Calculated properties

α-cristobalite SiO2(101) surface with 4.9 single silanol groups/nm², reaction O-Zr(C5H5)(NMe2)2* + OH → O-Zr(C5H5)(NMe2)(NMeCH2)* + H2O (hydrogen abstraction by a radical; following O-H* + ZrCp(NMe2)3 → O-Zr(C5H5)(NMe2)2* + HNMe2; the grafted Zr is bonded to one O of the surface), calculated in a cell of 1.63 square nanometers by HSE06-D3(BJ)//r²SCAN+rVV10 => calculated E_gap (thin slab, incl. surface states, before reaction) 4.97 eV, highest occupied orbital energy E_HOMO of the unreacted slab (vacuum level at zero) -5.95 eV, slab LUMO energy relative to vacuum before the reaction step -0.98 eV, calculated HOMO–LUMO gap of the thin slab after reaction (including surface states, any gaseous by-product removed) 2.13 eV, E_HOMO − E_vac of the slab after the reaction step with any gaseous product removed -4.02 eV, lowest unoccupied orbital energy of the slab on the vacuum scale after the step, once any gaseous product has left -1.89 eV
chlorinated α-Al2O3(0001), with 5.1 terminal Cl and 5.1 bridging OH per nm², reaction O-H* + TiCl4 → O-TiCl3* + HCl (first ligand exchange), 1.37 nm² cell by HSE06-D3(BJ)//r²SCAN+rVV10 => calculated E_gap (thin slab, incl. surface states, before reaction) 6.88 eV, highest occupied orbital energy E_HOMO of the unreacted slab (vacuum level at zero) -9.46 eV, slab LUMO energy relative to vacuum before the reaction step -2.58 eV, calculated HOMO–LUMO gap of the thin slab after reaction (including surface states, any gaseous by-product removed) 3.39 eV, E_HOMO − E_vac of the slab after the reaction step with any gaseous product removed -8.70 eV, lowest unoccupied orbital energy of the slab on the vacuum scale after the step, once any gaseous product has left -5.31 eV
β-Si3N4(0001) surface with 6.0 NH2/nm² and 6.0 NH/nm², reaction N-Zr(NEtMe)3* + NH3 + NH3 → N-Zr(NH2)(NEtMe)2* + HNEtMe + NH3 (co-reactant's ligand exchange; following N-H* + Zr(NEtMe)4 → N-Zr(NEtMe)3* + HNEtMe; the grafted Zr is bonded to one NH and one NH2 of the surface), calculated in a cell of 1.50 square nanometers by HSE06-D3(BJ)//r²SCAN+rVV10 => calculated E_gap (thin slab, incl. surface states, before reaction) 3.86 eV, highest occupied orbital energy E_HOMO of the unreacted slab (vacuum level at zero) -4.83 eV, slab LUMO energy relative to vacuum before the reaction step -0.97 eV, calculated thin-slab band gap including surface states at the transition state 4.05 eV, calculated HOMO–LUMO gap of the thin slab after reaction (including surface states, any gaseous by-product removed) 4.09 eV, E_HOMO − E_vac of the slab after the reaction step with any gaseous product removed -4.87 eV
monoclinic HfO2(-111) hydroxylated to 2.3 terminal OH/nm² and 2.3 bridging OH/nm², reaction O-H* + ZrBr4 → O-ZrBr3* + HBr (first ligand exchange), calculated in a cell of 1.31 square nanometers by HSE06-D3(BJ)//r²SCAN+rVV10 => calculated E_gap (thin slab, incl. surface states, before reaction) 5.93 eV, highest occupied orbital energy E_HOMO of the unreacted slab (vacuum level at zero) -7.75 eV, slab LUMO energy relative to vacuum before the reaction step -1.82 eV
Si(100)(2×1) with two H atoms per dimer (one on each Si), etch step (*Si)2SiI2 → the surface without it + SiI2(g) (SiI2 leaving; once the site has reacted with 1 HI), computational cell spanning 1.18 nm² in the surface plane by HSE06-D3(BJ)//r²SCAN+rVV10 (remark: its k-points omit Γ, so the gap may be too wide) => calculated electronic gap of the starting thin slab model, counting surface states 2.17 eV, slab valence band maximum (VBM) including surface states, relative to vacuum, before reaction -5.59 eV, lowest unoccupied level of the slab relative to the vacuum level before reaction -3.43 eV, calculated HOMO–LUMO gap of the thin slab after the step (including surface states, any gaseous product removed) 1.39 eV, E_HOMO − E_vac of the slab (after the step, any gaseous product desorbed) -5.59 eV, lowest unoccupied orbital energy ε_LUMO of the slab relative to E_vac (post-step, any volatile product removed) -4.20 eV
slab of Ge(110) whose top-layer atoms are each capped with one H, etch step (*Ge)(*GeH)2GeH + H2(g) → (*GeH)2GeH2 + *GeH (H2 breaking the Ge-Ge back bond), computational cell spanning 1.36 nm² in the surface plane by r²SCAN+rVV10 (remark: its k-points omit Γ, so the gap may be too wide) => calculated electronic gap of the starting thin slab model, counting surface states 2.13 eV, calculated band gap of the thin slab at the transition state, including surface states 1.36 eV, calculated band gap of the thin slab with adsorbed products, including surface states 2.15 eV